compound; symmetry; system; experiment; functional; remark; result
Sb₃GaSeS₃Te₂; Cm, monoclinic; -; -; DFT-HSE06; -; calculated band gap 0.80 eV
WTiSi2; P-6m2; Ga substituting for Si, 25% Ga; -; DFT-r2SCAN; -; "a 2.917 Å; c 8.151 Å; average bond length at the dopant site (12 nearest neighbors) 2.835 Å; relative change in volume per atom 1.212 %"
LaBi₂O₄Br; P4/mmm, tetragonal; Sn_Bi, Sn doping level: 12.5%; -; DFT-PBE; -; highest spin moment of any atom 0.313 μ_B
HfTiSe₂Te₂; Pm, monoclinic; two-dimensional structure, 1-layer slab; -; r2SCAN+D3(BJ); -; N(E) within ~0.2 eV of E_F 0.302 states/eV per atom
InBi (101̄0) surface; P6₃/mmc, hexagonal; 7.2 Å thick film; -; PET-MAD-S 1.6 (machine-learned potential); -; surface formation energy 0.26 J/m^2
Bi2Sb2SeTe5; -; Sn substituting for Sb in a sheet, 1 in 4; -; r2SCAN+rVV10; doubtful: the moment doesn't fit the electron count, so bands are partly filled on this k-mesh; "net spin magnetic moment per cell 0.780 μ_B; highest spin moment of any atom 0.126 μ_B"
In₅P₂As₃ (112̄0) surface; R3m, rhombohedral; 6.4 Å thick film; -; DFT-PBEsol; -; "average distance from each atom to its closest neighbor 2.571 Å; geometric slab thickness excluding atomic radii 4.838 Å; shortest interatomic distance 2.515 Å"
Pt6SiGe2; P-6; -; -; DFT-PBEsol; -; heat of formation -0.47 eV per atom
Zn2SO; Cm; (010) surface, 5.2 Å film; ZnO0.5S0.5 (alloy): band gap = 2.6 eV (films by pulsed laser deposition and ALD); DFT-PBE; -; calculated band gap 2.24 eV
Hf₂CoNi₃Si₄; C222, orthorhombic; -; -; DFT-PBEsol; -; heat of formation -0.83 eV per atom
stage-1 LiC₆ (101̄0) surface; -; 11.2 Å thick film; -; DFT-r2SCAN; -; N(E) within ~0.2 eV of E_F 0.264 states/eV per atom
anatase-type SnO₂ (100) surface; I4₁/amd, tetragonal; 8.0 Å thick film; SnO2 (P42/mnm): ionisation energy = 7.9 eV (valence band maximum relative to vacuum); HSE06@PBE; -; ionization potential (IP) 8.25 eV
BeGeAs₂ (112̄0) surface; R3m, rhombohedral; 7.7 Å thick film; -; RPBE; -; ionization potential (IP) 4.91 eV
InGaSSe; R3m, rhombohedral; V_In⁰, relative to the pure elements, supercell of 28 atoms; -; MACE-MPA-0 (machine-learned potential); doubtful: it includes the strain energy of another functional's geometry; energy of formation 1.79 eV
LiCl; Immm; neutral Cl interstitial, under +1.6% of biaxial strain in the (110) plane, 32-atom cell, Cl-rich; -; DFT-PBEsol; -; energy of formation 2.33 eV
In₂SeS; R3m, rhombohedral; two-dimensional structure, 1-layer slab; -; PBE+D3(BJ); doubtful; ionization potential (IP) 6.29 eV
HgZnSSe (112̄0) surface; P3m1, trigonal; 6.1 Å thick film; -; HSE06@PBE; -; CBM depth below vacuum 3.97 eV
gray tin (Sn); -; (110) surface plane, 9.4 Å slab, dangling bonds saturated with H; -; DFT (LDA); doubtful: it includes the strain energy of another functional's geometry; surface energy γ relative to the bulk crystal and gas-phase H₂ 0.410 J/m^2
InGaS₂; R3m, rhombohedral; two-dimensional structure, thickness of 2 layers; -; HSE06@PBE; doubtful; ionization potential (IP) 6.77 eV
LaNi₂P₂; I4/mmm, tetragonal; -; -; PET-OMat-S (machine-learned potential); -; heat of formation -1.01 eV per atom
GaAl₂P₃; Imm2, orthorhombic; Si_P (next to 2 Al and 2 Ga), 1 in every 15 substituted; -; PET-OMAD-S (machine-learned potential); -; substitution energy 2.01 eV
rutile-type IrO₂ (100) surface; -; 13.5 Å thick film; -; DFT-PBE; -; work function 6.12 eV
PbGe₃; P4̄m2, tetragonal; V_Pb⁰, in the germanium-rich limit, using a cell of 32 atoms; -; DFT-PBE; -; energy of formation 1.76 eV
K₂TlLi₃I₃Br₃; Cm, monoclinic; -; -; DFT-PBEsol; -; "density ρ 4.261 g/cc; average distance from each atom to its closest neighbor 2.979 Å; a 7.458 Å; b lattice parameter 12.92 Å; c 7.873 Å; interaxial angle β in the conventional cell 108.4 deg"
Sc6InN7; R-3m; neutral Sc vacancy (site 1 of 3), 42-atom cell; -; DFT (LDA); doubtful; net spin magnetic moment per cell 1.064 μ_B
SiSSe; P3m1, trigonal; -; SiSSe (phase not stated): density = 2.67 g/cm³ (orthorhombic, shock-synthesised, X-ray density); r2SCAN+D3(BJ); -; "a 3.378 Å; c 6.000 Å; density ρ 3.896 g/cc; average distance from each atom to its closest neighbor 2.368 Å; avg. interlayer spacing 6.000 Å"
Al₂TaNbN₄O₂; P1, triclinic; C_N (site 3 of 4), 1 in every 12 substituted; -; HSE06@PBE; -; "calculated widest DOS gap near the Fermi level E_F 2.269 eV; calculated energy of the lowest unoccupied state relative to the highest occupied state 1.887 eV; net spin magnetic moment per cell 1 μ_B; highest spin moment of any atom 0.187 μ_B"
SnGeS2; Pmc21; sheet, 2 layers; -; DFT (LDA); -; cleavage energy E_cl 0.64 J/m^2
Sn₂Si₆C₇Ge; P3m1, trigonal; P_C (site 5 of 7), P doping level: 14.3%; -; DFT-PBEsol; -; "a 3.332 Å; c 22.68 Å; average bond length at the dopant site (4 nearest neighbors) 2.228 Å; relative change in volume per atom 7.204 %"
HfSiC2; R3m; Al substituting for Si, 1 in 7; -; PET-OMAD-S (machine-learned potential); -; substitution energy 0.59 eV
CdHgZnS₃ (010) surface; Imm2, orthorhombic; 4.0 Å thick film; -; DFT (LDA); -; "average distance from each atom to its closest neighbor 2.331 Å; geometric slab thickness excluding atomic radii 3.022 Å; shortest interatomic distance 2.217 Å"
Al4Se3S; P3m1; Cd substituting for Al (site 2 of 4), 1 in 16; -; r2SCAN+D3(BJ)-ATM; doubtful: the moment doesn't fit the electron count, so bands are partly filled on this k-mesh; "net spin magnetic moment per cell 0.778 μ_B; highest spin moment of any atom 0.038 μ_B"